DFT (PBEsol) gives Mg2ZrTiO6 [P21/c] (remark: doubtful: the cell and its end members may not have kept one structure) an E_mix (ref. MgTiO3 and MgZrO3, both Pnma) of 12.94 meV atom⁻¹.